Calculated properties

compound  case  functional  remark  defect level (+1/0) above EV of silicon [eV]
an O dangling bond (backed by one Si) near the interface of SiO2 on Si(111)  4.2 Å into the amorphous SiO2 from interface 1  TASK  one site in one model; one charge is only metastable; the defect moves or rebonds away from this site; its rebonding leaves an atom further out short of a bond; the same calculation in HSE06 missed its lab check  -0.05